Calculated properties

Q: What does r2SCAN meta-GGA give for NiCoFe$_4$Mn$_2$ (P4mm, No. 99)?
A: The lattice constant a is 2.836 angstrom, the unit cell dimension c is 6.001 angstrom, the density is 7.758 g/cm3, the average distance from each atom to its closest neighbor is 2.469 angstrom, the average distance from Co to its 8 nearest neighbors is 2.478 angstrom and the average distance from Ni to its 8 nearest neighbors is 2.478 angstrom.

Q: What does DFT (PBEsol) give for Cs2LiInCl6 (Fm-3m)?
A: The lattice constant a is 10.22 angstrom.